Compound  Symmetry  System  Functional  Remark  Isotropic ²⁹Si hyperfine coupling a [MHz]  Axial ²⁹Si hyperfine coupling b (A∥ = a + 2b) [MHz]
4H-SiC  P63mc  Mg on Si's site next to interstitial F, 4H polytype, charge +1, spin 1, on the quasi-cubic site of Si, about Cs symmetry, nucleus: Si with 4 C at 1.85 to 1.89 Å, 1.85 Å from the atom with the most spin, mean of 2 alike, the higher in isotropic coupling's size of 2 such  r2SCAN on HSE06 geometries  the isotropic part lacks core polarization  13.0  -0.28
silicon  -  defect pair of a substitutional Sn atom and a substitutional Au atom, charge 0, spin 1/2, about Cs symmetry, nucleus: Si with 4 Si at 2.36 Å, 3.82 Å from the atom with the most spin, mean of 2 alike  DD-PBE0 on HSE06 geometries  the isotropic part lacks core polarization  -20.1  -4.16